reaction Rh(acac)(cod)* → Rh(cod)* + acac* on Rh(100), acac: acetylacetonate, cod: 1,5-cyclooctadiene by rev-vdW-DF2 => d(Rh–O) at the transition state for the bond being cleaved 3.32 Å, ν‡ (magnitude of the imaginary frequency, fixed slab) 41 cm^-1, q$_{Bader}$(ads) at the TS -0.41 e, ΔZPE‡ (forward) 0.01 eV
a-In-Ga-O (cation ratio In:Ga = 3:1), In atom (neighbours O at 2.09, 2.16, 2.20, 2.27, 2.27 and 2.27 Å; nearest metal Ga at 3.25 Å; 5.6 Å from the defect) at an O vacancy holding one H (charge 0; as H on metal; the missing O was bonded to 2 In and 1 Ga; nearest metals In at 2.0 Å, Ga at 2.2 Å, Ga at 2.9 Å, In at 3.3 Å and In at 3.6 Å) by HSE06 on r2SCAN geometries (remark: a learned potential made the glass; it may ionize in a larger cell; this form is never the stable one in HSE06) => l = 0 component of the spin population in the atom's PAW augmentation sphere 0.005 electrons, on-site p spin magnetisation within the PAW radius 0.001 electrons, d-projected spin population within the atomic PAW sphere 0.001 electrons
In3AlAs4 in P-43m, Ir on Al's site, an ordered alloy by HSE06 hybrid DFT (remark: spin-orbit coupling matters here, and is left out; less sure for a partly filled d or f shell; a charge may not be stable) => (+2/+1) double donor level above the valence band 0.27 eV, (+2/+1) double donor level below the conduction band 0.77 eV
zinc-blende ZnS(110), with one H2S for each top Zn, a third of them split into SH and H, reaction S-H* + SiH3(NiPr2) → S-SiH3* + HNiPr2 (first ligand exchange), 1.22 nm² cell by transition-state theory on ωB97M-V//r2SCAN+rVV10 (remark: r2SCAN+rVV10 missed its lab check on barriers; a barrierless path may exist; a lower path may exist; the products lie above the transition state; the reference surface relaxed to a lower form) => log10(k/s⁻¹) from the adsorbed state at 100 °C 5.1, log10(k/s⁻¹) from the adsorbed state at 200 °C 6.6, log10(k/s⁻¹) from the adsorbed state at 300 °C 7.5, log10(k/s⁻¹) from the adsorbed state at 400 °C 8.2
initially bare Cu$_2$O(111) surface at HBr coverage of 2.4 nm⁻², removal of one surface atom as CuBr(g), 1.24 nm² supercell by rev-vdW-DF2//r2SCAN+rVV10 (remark: not checked against measurements; a rebuilt layer, which a real surface needn't reach; an upper bound; its electronic state is in doubt) => lowest-energy removal cost among the sites examined, any ligands taken off the surface 2.65 eV
cubic Y2O3 in Ia-3, Ca on Y's site next to Ge on Y's site, in its lowest form at each charge by DD-r2SCAN (remark: not checked against measurements) => relaxation volume (charge state +1, electron reservoir at the VBM) -6.5 Å³, charge-state +1 relaxation volume, Fermi level pinned to the conduction band edge -1.9 Å³
[Pt(C$_2$H$_3$N$_3$)(H$_2$O)$_3$]²⁺ + C$_2$H$_3$N$_3$ ⇌ [Pt(C$_2$H$_3$N$_3$)$_2$(H$_2$O)$_2$]²⁺ + H$_2$O in water, ligand, in any protonation state: 1,2,4-triazole by PBE0-D3(BJ)/SMD//B3LYP-D4 with 12 explicit outer waters (remark: the same calculation in ωB97M-V/SMD missed its lab check; the method's mean absolute error on like measurements is 3.3 log units; a structure keeps a stray imaginary mode) => log stability constant (log₁₀ K) at 25 °C 10.2
the gas-phase dissociation PH(NEtMe)2 → PH(NEtMe) + NEtMe by B2GP-PLYP-D3(BJ)//ωB97X-D3(BJ) (remark: not checked against measurements) => bond strength (BDE, 0 K) 2.79 eV
amorphous SiO2 with 4.1 F per nm², etch step (*O)2SiF2 + CF3(g) → (*O)SiF2• + *OCF3 (CF3• breaking the Si-O back bond, from the O side), at a site with one Si that starts bonded to F at 1.56, F at 1.58, O at 1.60 and O at 1.61 Å, whose 1.61 Å bond breaks, 1.45 nm² cell by rev-vdW-DF2//r2SCAN+rVV10 (remark: not checked against measurements; one patch of a glass that a learned potential made; one site of one small amorphous model; the surface is metastable, as it has a lower form) => ΔE$_{ads}$ prior to reaction (< 0 when bound) -0.24 eV, reaction energy ΔE$_r$ (product relative to isolated reactants) 1.56 eV, energy change on forming the product from the separated reactants at the most favourable site identified 1.25 eV
Be interstitial in carbon-doped oxide (SiCOH) with CH3:Si = 2:3, E$_F$ − E$_{VBM}$ = E$_g$/2 by HSE06 on r2SCAN geometries (remark: not checked against measurements; the glass is a bond-switching model; no lower charge was tried) => ground-state charge state 0.00 e
hafnon (HfSiO$_4$), Al at the Si position complexed with F at the O position, charge +1, spin 1/2, about C1 symmetry, nucleus: O with 1 Al at 1.79 Å and 2 Hf at 2.20 to 2.36 Å, with the most spin by HSE06 hybrid DFT => ¹⁷O A$_{iso}$ -47.2 MHz, ¹⁷O dipolar hyperfine coupling T (A∥ = a$_{iso}$ + 2T) -124 MHz, quadrupolar coupling constant χ of oxygen-17 -14.3 MHz, EFG asymmetry (V$_{xx}$ − V$_{yy}$)/V$_{zz}$ 0.20, spin-up minus spin-down electron count in the atom's Voronoi cell 0.831 electrons, local s-channel spin population (PAW-sphere projection) 0.012 electrons
Sb$_2$Te$_3$, tellurium recoil atom, tetradymite structure, primary knock-on with 6 Sb bonds, 140 atoms at 0 K, r2SCAN+rVV10 cell, initial momentum along [0.07 -1 0.93 0.13], 47° from the nearest bonded neighbour, 1.9 Å impact parameter on the Te atom 4.0 Å ahead by r2SCAN molecular dynamics => max. KE of any other atom (E$_{PKA}$ = 6.91 eV) 0.6 eV, max. KE of any other atom (E$_{PKA}$ = 8.29 eV) 0.7 eV, max. KE of any other atom (E$_{PKA}$ = 9.95 eV) 0.8 eV, max. KE of any other atom (E$_{PKA}$ = 11.9 eV) 1.1 eV, max. KE of any other atom (E$_{PKA}$ = 13.1 eV) 1.8 eV, max. KE of any other atom (E$_{PKA}$ = 14.3 eV) 2.7 eV
polar Pca2₁ phase of HfO$_2$ with 6.25 cat.% La and 6.25 cat.% Ta, (001) film, 0% biaxial strain, Hf$_{28}$La$_2$Ta$_2$O$_{64}$ SQS cell, homogeneous polarization switching via Pbcm with O crossing the cation planes by DFT-LDA (remark: the same calculation in r2SCAN+rVV10 missed its lab check; real films switch at far lower fields) => E$_c$ (intrinsic, max. path slope, forward) 18.5 MV/cm, backward intrinsic coercive field (maximum-slope estimate from the switching path) 18.1 MV/cm
glassy ZnSnO$_3$, reaction Sn-O + H2O → Sn-OH + H-O of one molecule with one Sn-O bond, at one representative 2.13 Å Sn–O bond, attacked Sn coordinated by 6 O, leaving O by 1 Zn and 2 Sn at 102° and 134° to that bond by rev-vdW-DF2 on r2SCAN+rVV10 geometries (remark: the same calculation in r2SCAN+rVV10 missed its lab check on reaction energies; a learned potential made the glass; other bonds change too; the search is unsure in glasses with a metal; the molecule falls apart with no barrier; the attacked bond doesn't fully break) => Δ$_r$E relative to the infinitely separated molecule and glass, negative if exoergic 1.50 eV
monoclinic HfO$_2$, Sn at the Hf position complexed with W at the Hf position, charge -1, spin 1/2, about C1 symmetry, nucleus: W with 7 O at 2.03 to 2.18 Å, part of the defect and with the most spin by PBEsol on HSE06 geometries (remark: transition-metal guests' couplings missed their lab check; this charge is never the stable one; may be spin-contaminated; the orbital term is left out, and may be large; the isotropic part lacks core polarization) => anisotropic ¹⁸³W hyperfine coupling constant b (A∥ = a + 2b) 14.8 MHz
ZnO, Pd at the Zn position, charge -1, spin 1/2, about Cs symmetry, nucleus: Pd with 3 O at 2.10 to 2.31 Å, part of the defect and with the most spin by r2SCAN on HSE06 geometries => spin-up minus spin-down electron count in the atom's Voronoi cell 0.711 electrons
Al$_6$Re in Cmcm, No. 63, O in an interstitial position complexed with a missing Al atom, vacancy on the 8g Al site, in a hole beside the vacant site by RPBE (remark: not checked against measurements) => ΔE$_f$ relative to the most stable O site (Al-rich limit set by E$_f$ = 0 for a native defect) 2.24 eV, ΔE$_f$ relative to the most stable O site (Re-rich limit set by E$_f$ = 0 for a native defect) 1.82 eV, defect formation energy relative to the lowest-energy O site, with chemical potentials halfway between their extremes 2.03 eV
clean Ge(111)-(2×2) with adatoms, reaction Ga(CH3)3(g) → Ga(CH3)2* + CH3* (dissociative adsorption; Ga(CH3)2 goes to the Ge rest atom and CH3 to the Ge adatom) at an adatom and the nearest rest atom (bare Ge and bare Ge), 1.66 nm² supercell by rev-vdW-DF2//r2SCAN+rVV10 (remark: r2SCAN+rVV10 missed its lab check on barriers) => energy barrier measured from the adsorbed state 0.39 eV, ΔE‡ measured from the infinitely separated reactants -0.29 eV, reverse activation energy 0.80 eV, overall reaction barrier, maximum energy rise from any state to a subsequent state 0.39 eV
selenium diffusion along the CSL heterointerface of Rh(111) and Al-terminated α-phase Al$_2$O$_3$(0001), coincidence-site match of 3:1 surface cells, θ = 30°, Al$_2$O$_3$ strain -2.2%, -2.2% by r2SCAN meta-GGA (remark: this method missed its lab check; an idealized interface; the cell's two interfaces act on each other across the thin layer) => Q along [-101] (formation + migration) 1.81 eV, Q along [1-21] (formation + migration) 1.81 eV, activation energy in the easiest direction minus the bulk value -0.81 eV, segregation-corrected activation energy difference, Q$_{gb}$ + E$_{seg}$ − Q$_{bulk}$ (easiest direction) -1.75 eV
interstitial C near the interface of SiO2 on 4H-SiC(11-20), 4.6 Å into the amorphous SiO2 from interface 2, bonded to 1 O + 1 Si at charge +2, bonded to 1 O + 2 Si at charge -2 by HSE06 hybrid DFT (remark: one site in one model; a metastable level; includes a wider rearrangement of the stack; its rebonding leaves an atom further out short of a bond; not converged with the cell's size; this method missed its lab check; includes rebonding) => fixed-geometry +2 → +1 level above the valence-band edge of 4H-SiC 2.74 eV, structural relaxation energy after vertical charging, q = +2 to q = +1 1.05 eV, ΔQ (+2/+1) 9.8 amu^½ Å
Hhfac adsorbed on Al/Cu-terminated η2-CuAl(001) (axes b < c < a), Hhfac: hexafluoroacetylacetone (enol) by rev-vdW-DF2 (remark: this method missed its lab check) => E$_{ad}$ (negative = bound) -2.96 eV, formation energy with H$_2$O(g), CH$_4$(g), HF(g) and H$_2$(g) as reference species 6.79 eV
ordered Hf$_{0.5}$Zr$_{0.5}$O$_2$ in Pc, No. 7, Cr at the Hf position, polar orthorhombic phase, Hf and Zr in alternate (001) planes, charge +1, spin 1/2, about C1 symmetry, nucleus: O with 2 Zr at 2.12 to 2.39 Å, 1 Cr at 2.13 Å and 1 Hf at 2.26 Å, 2.13 Å from the atom with the most spin by PBEsol on HSE06 geometries (remark: may be spin-contaminated) => ¹⁷O A$_{iso}$ 1.72 MHz, ¹⁷O dipolar hyperfine coupling T (A∥ = a$_{iso}$ + 2T) 2.03 MHz, quadrupolar coupling constant χ of oxygen-17 -2.15 MHz, spin-up minus spin-down electron count in the atom's Voronoi cell 0.006 electrons
gas-phase abstraction reaction of Cl atoms with SiH(CH$_3$)$_3$ to give SiH(CH$_2$)(CH$_3$)$_2$ and HCl by PW6B95-D3(BJ)//ωB97X-D3(BJ) (remark: the same calculation in ωB97M-V missed its lab check on activation energies; the saddle lies below the separated products) => ΔH‡(298 K) relative to separated reactants on the doublet surface -23.7 kJ/mol
HF attack on a SnF$_3$-OSn(OH)$_3$ cluster representing SnO$_2$ with Sn–O bond rupture in aqueous medium, 3 additional explicit water molecules, 1 M etchant, pathway in which the metal first binds the incoming group by PBE0-D3(BJ)/SMD//B3LYP-D4 (remark: this method missed its lab check; the metal has fewer neighbors than in many solids, so may react far more easily than its film; the metal may hold too few waters; ωB97M-V's barriers on metals are below measured ones; forms with a further bridge, which can be much lower, were left out) => effective activation Gibbs energy at 25 °C (maximum rise above the lowest preceding minimum, reactants included) 65.3 kJ/mol, decadic logarithm of the Eyring–Polanyi rate per bond in s⁻¹ at 25 °C with etchant at 1 mol dm⁻³ 1.4